First-principles data

crystal	space group	system	functional	E_form (E_F at midgap) [eV]
scandium(III) sulfide	C2/m, No. 12	Hf_Sc, site 4g at 0 0.33 0, in the growth that favours it most	r2SCAN with HSE06 band edges	-0.91